- the reaction SiF2* → SiF* + F* on Mo(321): optB88-vdW//rev-vdW-DF2 (remark: the same calculation in rev-vdW-DF2 missed its lab check) activation barrier from the adsorbed reactant 0.19 eV, energy of the transition state relative to the gas-phase reactant -2.68 eV
- reaction NiO(EtCp)* → Ni(EtCp)* + O* on Ni(111): r2SCAN+rVV10//rev-vdW-DF2 (remark: the same calculation in rev-vdW-DF2 missed its lab check) activation barrier from the adsorbed reactant 0.29 eV
- Al–I bond cleavage (Al(CH3CH(CH2)CH3)2I* → Al(CH3CH(CH2)CH3)2* + I*) on the Al/Sc termination of Al3Sc(111): r2SCAN+rVV10//rev-vdW-DF2 (remark: the same calculation in rev-vdW-DF2 missed its lab check; an adsorbate has partly split) activation barrier from the adsorbed reactant 0.05 eV
- decomposition of adsorbed RuO3(OH) to adsorbed RuO3 and adsorbed OH on the Ru(10-11) surface: optB88-vdW//rev-vdW-DF2 (remark: the same calculation in rev-vdW-DF2 missed its lab check; a bond is so stretched that an adsorbate may be little more than its pieces) activation barrier from the adsorbed reactant 0.44 eV
- the reaction CH3CH(CH3)CH3* → CH3CH(CH2)CH3* + H* on Al-terminated θ-CuAl2(001): r2SCAN+rVV10//rev-vdW-DF2 (remark: the same calculation in rev-vdW-DF2 missed its lab check) activation barrier from the adsorbed reactant 1.42 eV, energy of the transition state relative to the gas-phase reactant 1.09 eV
- splitting of AlH2(N(CH3)2)* into AlH2* and N(CH3)2* on the Al/Ni termination of NiAl(110): r2SCAN+rVV10//rev-vdW-DF2 (remark: the same calculation in rev-vdW-DF2 missed its lab check) activation barrier from the adsorbed reactant 1.04 eV, energy of the transition state relative to the gas-phase reactant -1.74 eV
- SiF2CH3* → CH3* + SiF2* on TiSi2(021) (C49, Si-term., a < c < b): RPBE//rev-vdW-DF2 activation barrier from the adsorbed reactant 1.26 eV
- SiH2OC(CH3)(CHC(CH3)(O))* → SiH2* + acac* on Rh(211), acac: acetylacetonate: rev-vdW-DF2 (remark: this method missed its lab check; the barrier may be too low, as DFT didn't follow the whole path) activation barrier from the adsorbed reactant 0.83 eV
- reaction Zn(C2H5)(dmap)* → Zn(C2H5)* + dmap* on Cu(111), dmap: 1-dimethylamino-2-propoxide: rev-vdW-DF2 (remark: this method missed its lab check; DFT didn't follow the whole path) activation barrier from the adsorbed reactant 0.27 eV, energy of the transition state relative to the gas-phase reactant -1.24 eV
- the reaction cyclo[CH(SiCl2)CHCHCHCH]* → cyclo[CH(SiCl)CHCHCHCH]* + Cl* on Si-terminated NiSi2(111): RPBE//rev-vdW-DF2 activation barrier from the adsorbed reactant 0.97 eV
- cyclo[CH(SiI)CHCHCHCH](a) → cyclo[CH(Si)CHCHCHCH](a) + I(a) step on a TaSi2(10-12) slab with Si termination: RPBE//rev-vdW-DF2 (remark: the barrier may be too low, as DFT didn't follow the whole path) activation barrier from the adsorbed reactant 0.28 eV
- the reaction SiCl2F* → SiCl2* + F* on Co/Si-terminated CoSi(100): RPBE//rev-vdW-DF2 (remark: the top lies below the separated reactants or products) activation barrier from the adsorbed reactant 0.36 eV